First-principles data

Compound; System; Method; Remark; Result
amorphous Si3N4 with 4.3 NH2 and 4.3 NH per nm²; bis(1-dimethylamino-2-propoxo)copper adsorbed, 2.33 nm² cell, gas at 10 Pa; transition-state theory on rev-vdW-DF2//r2SCAN+rVV10; "not checked against measurements; one patch of a glass that a learned potential made; the slab has a lower form"; log10 of the equilibrium site occupancy (fraction of sites) by the intact molecule at 250 °C, neglecting reactions -4.3
clean (110) facet of W; "tetrakis(dimethylamido)hafnium adsorbed on a full inhibitor layer of (dimethylamino)dimethyl(octyl)silane (bound by SiMe2(nOct)(NMe2) → SiC11H26N* + CH3*; 1.3 per nm²), less one molecule per cell,, 1.48 nm² periodic slab, gas held at 10 Pa"; transition-state theory on rev-vdW-DF2//r2SCAN+rVV10; "not checked against measurements; with estimated vibrations"; log10 of the equilibrium site occupancy (fraction of sites) by the intact molecule at 250 °C, neglecting reactions -6.5
methylated amorphous SiO2 as a model for SiOCH, with 2.8 Si–CH3 nm⁻² and 1.4 OH nm⁻²; bis(cyclopentadienyl)nickel adsorbed, 1.45 nm² periodic slab, gas held at 10 Pa; transition-state theory on rev-vdW-DF2//r2SCAN+rVV10; "not checked against measurements; one patch of a glass that a learned potential made; the slab may have a lower form"; log10 of the equilibrium site occupancy (fraction of sites) by the intact molecule at 250 °C, neglecting reactions -8.0
rutile SnO2(110) with 4.7 nm⁻² terminal OH and 4.7 nm⁻² bridging OH; MoCl5 adsorbed, 1.29 nm² periodic slab, gas held at 10 Pa; transition-state theory on rev-vdW-DF2//r2SCAN+rVV10; "not checked against measurements; includes a surface proton's move; sensitive to the slab's thickness"; log10 of the equilibrium site occupancy (fraction of sites) by the intact molecule at 250 °C, neglecting reactions 0.0
TiN(111), with a full layer of O in the places of the next N, and H on one O in three, carrying the product of O-H* + CoCp(CO)2 → O-Co(CO)2* + CpH; H2 adsorbed, 0.93 nm² cell, gas at 10 Pa; transition-state theory on r2SCAN+rVV10; "not checked against measurements; includes a rearrangement of the surface; the precursor's own reaction is doubtful"; log10 of the equilibrium site occupancy (fraction of sites) by the intact molecule at 250 °C, neglecting reactions -9.0
amorphous InGaZnO4 with 6.9×10¹⁴ OH/cm²; tricarbonyl(2,3-dimethylbutadiene)ruthenium adsorbed, 1.16 nm² periodic slab, gas held at 10 Pa; transition-state theory on HSE06-D3(BJ)//r2SCAN+rVV10; "not checked against measurements; one patch of a glass that a learned potential made; the slab has a lower form"; log10 of the equilibrium site occupancy (fraction of sites) by the intact molecule at 250 °C, neglecting reactions -5.7
amorphous Ta2O5 with 4.7 OH per nm²; "tricarbonyl(trimethylenemethane)ruthenium adsorbed on a full inhibitor layer of butylphosphonic acid (bound by BuPO3H2 + OH* → PC4H10O3* + H2O; 4.7 per nm²), less one molecule per cell,, 1.27 nm² cell, gas at 10 Pa"; transition-state theory on rev-vdW-DF2//r2SCAN+rVV10; "not checked against measurements; one patch of a glass that a learned potential made; the reference layer relaxed to a lower form; the slab has a lower form; with estimated vibrations"; log10 of the equilibrium site occupancy (fraction of sites) by the intact molecule at 250 °C, neglecting reactions -8.9
clean (10-10) facet of Ru; "bis(ethylcyclopentadienyl)ruthenium adsorbed on a full inhibitor layer of (dimethylamino)trimethylsilane (bound by SiMe3(NMe2) → SiC5H14N* + ½ H2; 2.2 per nm²), less one molecule per cell,, 0.92 nm² periodic slab, gas held at 10 Pa"; transition-state theory on optB88-vdW//r2SCAN+rVV10; "not checked against measurements; crowded by its periodic images; its electronic state is in doubt; r2SCAN+rVV10's magnetism here may be an artefact; with estimated vibrations"; log10 of the equilibrium site occupancy (fraction of sites) by the intact molecule at 250 °C, neglecting reactions -1.1
amorphous MoO3 with 4.1 × 10¹⁴ OH/cm² (model of Mo native oxide); dimethylbis(methylcyclopentadienyl)hafnium adsorbed, 1.46 nm² periodic slab, gas held at 10 Pa; transition-state theory on r2SCAN+rVV10; "not checked against measurements; one patch of a glass that a learned potential made"; log10 of the equilibrium site occupancy (fraction of sites) by the intact molecule at 250 °C, neglecting reactions -5.0
Si0.5Ge0.5(100), with OH on each dimer's Si and H on its Ge, on alternate sides of the row; "HfCl4 adsorbed on a full inhibitor layer of (dimethylamino)trimethylsilane (bound by SiMe3(NMe2) + H* → SiC3H9* + C2H7N; 3.3 per nm²), 1.22 nm² cell, gas at 10 Pa"; transition-state theory on HSE06-D3(BJ)//r2SCAN+rVV10; "not checked against measurements; one random arrangement of the alloy; with estimated vibrations"; log10 of the equilibrium site occupancy (fraction of sites) by the intact molecule at 250 °C, neglecting reactions -9.3
amorphous HfO2 with 6.7×10¹⁴ OH/cm²; "trimethylgallium adsorbed on a full inhibitor layer of (dimethylamino)trimethylsilane (bound by SiMe3(NMe2) + H* → SiC3H9* + C2H7N; 2.5 per nm²), 1.19 nm² periodic slab, gas held at 10 Pa"; transition-state theory on ωB97M-V//r2SCAN+rVV10; "not checked against measurements; one patch of a glass that a learned potential made; with estimated vibrations"; log10 of the equilibrium site occupancy (fraction of sites) by the intact molecule at 250 °C, neglecting reactions -7.8
distorted bare cubic TaN(100) surface; dichlorobis(cyclopentadienyl)hafnium adsorbed, 1.54 nm² periodic slab, gas held at 10 Pa; transition-state theory on r2SCAN+rVV10; "not checked against measurements; a structure isn't fully relaxed; its electronic state is in doubt; the ideal slab's distortion is peculiar to this cell"; log10 of the equilibrium site occupancy (fraction of sites) by the intact molecule at 250 °C, neglecting reactions 0.0
amorphous Al2O3 with 7.2×10¹⁴ OH/cm²; "MoO2Cl2 adsorbed on a full inhibitor layer of (dimethylamino)dimethyl(octyl)silane (bound by SiMe2(nOct)(NMe2) + H* → SiC10H23* + C2H7N; 2.7 per nm²), 1.11 nm² periodic slab, gas held at 10 Pa"; transition-state theory on optB88-vdW//r2SCAN+rVV10; "not checked against measurements; one patch of a glass that a learned potential made; the slab has a lower form; with estimated vibrations"; log10 of the equilibrium site occupancy (fraction of sites) by the intact molecule at 400 °C, neglecting reactions -7.2
bare Cu(111); "HfCl4 adsorbed on a full inhibitor layer of pyridine (bound by pyridine → C5H4N* + ½ H2; 4.7 per nm²), less one molecule per cell,, 1.48 nm² cell, gas at 10 Pa"; transition-state theory on optB88-vdW//r2SCAN+rVV10; "not checked against measurements; it binds more strongly between the inhibitors; rates may be too high at low temperature; with estimated vibrations"; log10 of the equilibrium site occupancy (fraction of sites) by the intact molecule at 250 °C, neglecting reactions -5.3
clean (0001) facet of Co; "HfCl4 adsorbed on a full inhibitor layer of butylphosphonic acid (bound by BuPO3H2 → PC4H10O3* + ½ H2; 5.4 per nm²), less one molecule per cell,, 1.47 nm² periodic slab, gas held at 10 Pa"; transition-state theory on r2SCAN+rVV10; "not checked against measurements; with estimated vibrations"; log10 of the equilibrium site occupancy (fraction of sites) by the intact molecule at 250 °C, neglecting reactions -9.1
GaN(0001) with a mixed 3:1 OH:H2O termination, one group on every top Ga atom; tetrakis(dimethylamido)hafnium adsorbed, 1.05 nm² periodic slab, gas held at 10 Pa; transition-state theory on HSE06-D3(BJ)//r2SCAN+rVV10; "not checked against measurements; a lower, reacted state exists; the polar slab has an unscreened field; the slab has a lower form"; log10 of the equilibrium site occupancy (fraction of sites) by the intact molecule at 250 °C, neglecting reactions -9.8
clean (111) facet of Rh; "tetrakis(dimethylamido)hafnium adsorbed on a full inhibitor layer of butanethiol (bound by BuSH → C4H9S* + ½ H2; 7.0 per nm²), less one molecule per cell,, 0.99 nm² periodic slab, gas held at 10 Pa"; transition-state theory on r2SCAN+rVV10; "not checked against measurements; r2SCAN+rVV10's magnetism here may be an artefact; the reference layer relaxed to a lower form; with estimated vibrations"; log10 of the equilibrium site occupancy (fraction of sites) by the intact molecule at 250 °C, neglecting reactions -10.0
bare CoSi2(111) with the surface stacking sequence Si/Co/Si; "tricarbonyl(trimethylenemethane)ruthenium adsorbed on a full inhibitor layer of (dimethylamino)trimethylsilane (bound by SiMe3(NMe2) → SiC5H14N* + H*; 2.7 per nm²), 1.10 nm² periodic slab, gas held at 10 Pa"; transition-state theory on r2SCAN+rVV10; "not checked against measurements; with estimated vibrations"; log10 of the equilibrium site occupancy (fraction of sites) by the intact molecule at 250 °C, neglecting reactions -9.7
Si(100)-(2×1), with one NH2 and one H on each dimer, and every NH2 on the same side of the row; tetrakis(ethylmethylamido)hafnium adsorbed, 1.18 nm² cell, gas at 10 Pa; transition-state theory on HSE06-D3(BJ)//r2SCAN+rVV10; "not checked against measurements; crowded by its periodic images"; log10 of the equilibrium site occupancy (fraction of sites) by the intact molecule at 250 °C, neglecting reactions -8.1
clean (110) facet of Mo; "MoCl5 adsorbed on a full inhibitor layer of pinacolborane (bound by HBpin → BC6H12O2* + ½ H2; 2.6 per nm²), 1.54 nm² periodic slab, gas held at 10 Pa"; transition-state theory on rev-vdW-DF2//r2SCAN+rVV10; "not checked against measurements; each molecule is taken to wait as the bound ion; the adsorbed precursor is ionized, so this holds only at about one per cell; with estimated vibrations"; log10 of the equilibrium site occupancy (fraction of sites) by the intact molecule at 400 °C, neglecting reactions -0.3
clean (110) surface of RuO2; "HfCl4 adsorbed on a full inhibitor layer of aniline (bound by aniline → C6H6N* + H*; 1.7 per nm²), less one molecule per cell,, 1.18 nm² periodic slab, gas held at 10 Pa"; transition-state theory on rev-vdW-DF2//r2SCAN+rVV10; "not checked against measurements; its electronic state is in doubt; r2SCAN+rVV10's magnetism here may be an artefact; with estimated vibrations"; log10 of the equilibrium site occupancy (fraction of sites) by the intact molecule at 250 °C, neglecting reactions 0.0
wurtzite CoO(0001) with 5.7 bridging OH per nm² (a model of cobalt's native oxide), carrying the product of Ru(tmm)(CO)3 → C7H5O3Ru* + H* (by C-H scission, and then H2O leaves to the gas, taking the surface's OH with it); H2 adsorbed, 1.40 nm² periodic slab, gas held at 10 Pa; transition-state theory on optB88-vdW//r2SCAN+rVV10; "not checked against measurements; the precursor's own reaction is doubtful; this method nearly closes the oxide's gap"; log10 of the equilibrium site occupancy (fraction of sites) by the intact molecule at 250 °C, neglecting reactions -8.2
model native oxide of W (amorphous WO3, 4.1 OH per nm²) bearing O-MoOF3* from O-H* + MoOF4 → O-MoOF3* + HF; H2 adsorbed, 1.46 nm² periodic slab, gas held at 10 Pa; transition-state theory on ωB97M-V//r2SCAN+rVV10; "not checked against measurements; one patch of a glass that a learned potential made; the precursor's own reaction is doubtful"; log10 of the equilibrium site occupancy (fraction of sites) by the intact molecule at 250 °C, neglecting reactions -7.9
clean (111) facet of Ir; "MoCl5 adsorbed on a full inhibitor layer of (dimethylamino)trimethylsilane (bound by SiMe3(NMe2) → SiC5H14N* + ½ H2; 1.9 per nm²), less one molecule per cell,, 1.59 nm² periodic slab, gas held at 10 Pa"; transition-state theory on optB88-vdW//r2SCAN+rVV10; "not checked against measurements; with estimated vibrations"; log10 of the equilibrium site occupancy (fraction of sites) by the intact molecule at 400 °C, neglecting reactions 0.0